First-principles data

Calculations on Cu on the Ga site in monoclinic gallium(III) oxide (charge +1, spin 3/2, on the Ga site with 6 O at a mean 2.00 Å, about Cs symmetry, nucleus: Cu with 6 O at 1.94 to 2.03 Å, part of the defect and with the most spin) with HSE06 (remark: transition-metal guests' couplings missed their lab check; much of the isotropic part may be the PAW potential's error; the orbital term is left out, and may be large) yield a Fermi contact contribution to the ⁶³Cu hyperfine coupling of -208 MHz.